r2SCAN meta-GGA predicts that NaCu2O2 (sodium copper oxide) (space group Pnma) has a formation enthalpy of -1.01 eV atom⁻¹.
r2SCAN meta-GGA gives Nb10C7 (niobium carbide) (space group C2/m) a formation enthalpy of -0.61 eV atom⁻¹.
r²SCAN+rVV10 predicts that LiBH3 (space group C2/m) has a formation enthalpy of -0.38 eV atom⁻¹.
Measurements on InSb (F-43m) find a formation enthalpy of -29.3 kJ/mol (zincblende, 298 K). r²SCAN+rVV10 gives zinc-blende InSb (space group F-43m) a formation enthalpy of -0.20 eV atom⁻¹.
Experimentally, MgC2 (P42/mnm) has a formation enthalpy of 87.864 kJ/mol (298 K). r2SCAN meta-GGA gives MgC2 (magnesium carbide) (space group P4_2/mnm) a formation enthalpy of 0.31 eV atom⁻¹.
r2SCAN meta-GGA predicts that MgSiAsP (space group Cc) has a formation enthalpy of -0.47 eV atom⁻¹.
In experiments on LiI (Fm-3m), the formation enthalpy is -271.1 kJ/mol, or -1.405 eV/atom (NaCl type, 298 K). r2SCAN meta-GGA predicts that cubic LiI has a formation enthalpy of -1.37 eV atom⁻¹.
r2SCAN meta-GGA predicts that Ba3ScB9O18 (space group P6_3/m) has a formation enthalpy of -2.92 eV atom⁻¹.
r2SCAN meta-GGA predicts that TaIr2Zn intermetallic (space group I4/mmm) has a formation enthalpy of -0.64 eV atom⁻¹.
r2SCAN meta-GGA predicts that TiP2 (space group Pnma) has a formation enthalpy of -0.88 eV atom⁻¹.
r²SCANh gives Sc4V2O9 (space group P-3c1) a formation enthalpy of -3.50 eV atom⁻¹.
r2SCAN meta-GGA gives ZnMo2O4 (space group Ima2) a formation enthalpy of -1.79 eV atom⁻¹.
r2SCAN meta-GGA gives Fe5Co3 (space group Im-3m) a formation enthalpy of -0.18 eV atom⁻¹.
r2SCAN meta-GGA gives BaAg6As2 (barium silver arsenide) (space group P4/mmm) a formation enthalpy of -0.31 eV atom⁻¹.
r²SCAN+rVV10 predicts that Ag2SnTeS2 (space group Cmc2_1) has a formation enthalpy of -0.22 eV atom⁻¹.
r2SCAN meta-GGA gives Ba2(O2)F2 (space group C2/m) a formation enthalpy of -3.12 eV atom⁻¹.
r2SCAN meta-GGA predicts that Sr3GaN3 (strontium gallium nitride) (space group P6_3/m) has a formation enthalpy of -0.80 eV atom⁻¹.
r2SCAN meta-GGA gives Li4MgGe (lithium magnesium germanide) (space group P-3m1) a formation enthalpy of -0.23 eV atom⁻¹.
r2SCAN meta-GGA gives La2TiN3 (lanthanum titanium nitride) (space group Immm) a formation enthalpy of -1.55 eV atom⁻¹.
r2SCAN meta-GGA predicts that ZrNF (space group P2_1/c) has a formation enthalpy of -2.84 eV atom⁻¹.
In the lab, MgAl2O4 (Fd-3m) shows a formation enthalpy of -549.5 kcal/mol (spinel, 298.15 K, activity-corrected Al-Mg melt equilibrium). SCAN predicts that normal spinel MgAl2O4 has a formation enthalpy of -3.31 eV atom⁻¹.
r2SCAN meta-GGA predicts that La3PSe2 (space group Immm) has a formation enthalpy of -2.17 eV atom⁻¹.
r2SCAN meta-GGA gives NaYMgWO6 (space group P2_1) a formation enthalpy of -2.92 eV atom⁻¹.
r2SCAN meta-GGA predicts that TlAsO2 (space group Pbcm) has a formation enthalpy of -1.12 eV atom⁻¹.
r2SCAN meta-GGA gives SrNb2O6 (strontium niobium oxide) (space group C2/c) a formation enthalpy of -3.06 eV atom⁻¹.
r2SCAN meta-GGA predicts that Ti5Hg2C3 (space group R-3m) has a formation enthalpy of -0.76 eV atom⁻¹.
r2SCAN meta-GGA predicts that Ba2YRuO6 (barium yttrium ruthenium oxide) (space group Fm-3m) has a formation enthalpy of -2.75 eV atom⁻¹.
r²SCAN+U predicts that MgV5O10 (magnesium vanadium oxide) (space group P1) has a formation enthalpy of -2.52 eV atom⁻¹.
r2SCAN meta-GGA predicts that Rb2LiAsO4 (space group Cmc2_1) has a formation enthalpy of -1.94 eV atom⁻¹.
r2SCAN meta-GGA gives BaMgSn2O6 (barium magnesium tin oxide) (space group P4/mmm) a formation enthalpy of -2.06 eV atom⁻¹.
r²SCAN+rVV10 gives C2H6TeSBr4 (space group P-1) a formation enthalpy of -0.28 eV atom⁻¹.
r2SCAN meta-GGA predicts that CoGa2 intermetallic (space group P4/mmm) has a formation enthalpy of -0.20 eV atom⁻¹.